Simulation summary

Formula & Space group & System & Method & Remark & Result \\
\hline
HfTa3Se7O & Pmm2 & - & GGA-PBE & doubtful: it includes the strain energy of another functional's geometry & ΔEf -0.90 eV atom⁻¹ \\
P & Cmce & neutral phosphorus interstitial (Pᵢ), 48-atom cell & PBE+D3(BJ) & - & DOS near EF (about ±0.4 eV) 0.136 states/eV per atom \\
vacancy-ordered double perovskite Rb₂TeCl₆ & - & (111)-oriented surface, 6.1 Å film & DFT-LDA & - & IP 6.28 eV \\
SnPb₂Se₃ & P-1 & - & DFT-LDA & doubtful: the k-points may have missed a band edge, or a crossing of bands & calculated gap between the highest occupied and lowest unoccupied levels 0.036 eV \\